First-principles data

monoclinic Ge<sub>6</sub>Si<sub>9</sub>Sb (C2/m, monoclinic), long dopant–dopant distance
functional: r2SCAN+SOC
remark: doubtful: it includes the strain energy of another functional's geometry
pair association energy (negative favors association): 0.060 eV